Simulation summary

| Crystal | System | Theory | Remark | Energy of the final state relative to the neutral passivated site alone and a hole at the valence edge of Si0.75Ge0.25 [eV] |
|---|---|---|---|---|
| a Ge dangling bond (backed by two Si and one Ge) near the interface of SiO2 on relaxed Si0.75Ge0.25(001) | 0.9 Å into the Si0.75Ge0.25 from interface 1, total charge +1, reaction: Ge-H → bare Ge + H in a nearby bond | r²SCAN | one path at one site in one model; the products have a lower arrangement; the same calculation in HSE06 missed its lab check | 2.22 |